DFT results

α-cristobalite SiO2(101) surface with 4.9 single silanols/nm², etch step (*CH2)SiF(CH3)2 + H2O(g) → *CH3 + SiF(CH3)2(OH)(g) (H2O breaking the last Si-C back bond), 1.63 nm² surface cell
functional: rev-vdW-DF2//r2SCAN+rVV10
remark: not checked against measurements
energy of adsorption before reaction (negative = favourable): -0.58 eV
E(separated products) − E(separated reactants): -0.57 eV
ΔE on going from isolated reactants to isolated products at the preferred site among those tested: -0.63 eV
reaction energy from separated reactants to adsorbed products: -1.19 eV
desorption energy of the gas-phase product: 0.62 eV